Calculated properties

When KNiV<sub>3</sub>O<sub>9</sub> (space group R3) is calculated with PBE+U, the average volume per atom is 18.3 Å³ per atom.
We ran DFT (r2SCAN) on InGa<sub>2</sub>PAs<sub>2</sub> (space group P3m1) and found that its average volume per atom is 23.7 Å³ per atom.